DFT results

A neutral Mo-on-Hf antisite in HfZrMo4 (F-43m) (24-atom cell) was studied in LDA (VWN), where its density of states within about 0.4 eV of the Fermi energy equals 0.698 states/eV per atom.
Within DFT (r2SCAN), O at the N position (O(N)) (next to 2 Nb, 3 Ta and 1 Ti) in TiTa2Nb2N5 (C2/m) (10% O) is found to have a density of states within about 0.4 eV of the Fermi energy of 0.337 states/eV per atom.
Within DFT-PBE, a neutral Ti monovacancy (V(Ti)) (14-fold site) in Ti6BSi2 (P-62m) (27-atom cell) is found to have a density of states within about 0.4 eV of the Fermi energy of 0.902 states/eV per atom.
Within DFT-PBEsol, TaSiAs (P4/nmm) is found to have a density of states within about 0.4 eV of the Fermi energy of 0.240 states/eV per atom.
Within DFT-PBEsol, Au at the Cu position (Au(Cu)) (8-fold site) in CaCu5-type LaCu5 (3.33% Au) is found to have a density of states within about 0.4 eV of the Fermi energy of 0.595 states/eV per atom.
Within SCAN, Ta3Nb (Fm-3m) is found to have a density of states within about 0.4 eV of the Fermi energy of 1.299 states/eV per atom.
A neutral Ti monovacancy (V(Ti)) in Hf2TiNb3N6 (P3m1) (48-atom cell) was studied in DFT-PBE, where its density of states within about 0.4 eV of the Fermi energy equals 0.327 states/eV per atom.
ZrVN2 (P-3m1) (under -4.5% of biaxial strain in the (0001) plane (on the ordered crystal's own axes)) was studied in DFT-PBEsol, where its density of states within about 0.4 eV of the Fermi energy equals 0.531 states/eV per atom.
Within DFT (LDA), S at the C position (S(C)) in Zr5C2N3 (R-3m) (1 in 8) is found to have a density of states within about 0.4 eV of the Fermi energy of 0.291 states/eV per atom.
ZnNi3O4 (Pm-3m) was studied in DFT-PBEsol (remark: not the ground state), where its density of states within about 0.4 eV of the Fermi energy equals 0.682 states/eV per atom, its spin polarization near the Fermi level equals -22.76 %, its maximum local spin moment equals 0.924 μ_B, its NiO–ZnO mixing energy (Fm-3m endmembers as reference) equals 14.68 meV/atom and its largest normal-mode wavenumber at the simulation cell's Brillouin-zone center equals 468.6 cm^-1.
Within DFT (LDA), NbMo (R-3m) is found to have a density of states within about 0.4 eV of the Fermi energy of 0.655 states/eV per atom.
Al at the In position (Al(In)) in Zr2InC MAX phase (25% Al) was studied in revTPSS, where its density of states within about 0.4 eV of the Fermi energy equals 0.346 states/eV per atom.
A neutral Zr monovacancy (V(Zr)) in Hf9Zr (P-6m2) (40-atom cell) was studied in DFT-PBE, where its density of states within about 0.4 eV of the Fermi energy equals 0.919 states/eV per atom.
Sn5Si9 (Cm) was studied in DFT (LDA), where its density of states within about 0.4 eV of the Fermi energy equals 0.075 states/eV per atom.
Within DFT-PBEsol, a neutral Pt-on-Fe antisite (site 3 of 6) in Fe9CoPt2 (P2/m) (24-atom cell) is found to have a density of states within about 0.4 eV of the Fermi energy of 0.899 states/eV per atom, a spin polarization near the Fermi level of -48.35 %, a total spin moment per cell of 51.56 μ_B and a maximum local spin moment of 2.777 μ_B.
Pd at the Co position (Pd(Co)) in cubic Laves phase TaCo2 (1 in 16) was studied in r2SCAN+rVV10, where its density of states within about 0.4 eV of the Fermi energy equals 1.052 states/eV per atom, its spin polarization near the Fermi level equals -2.95 %, its total spin moment per cell equals 23.88 μ_B and its maximum local spin moment equals 1.571 μ_B.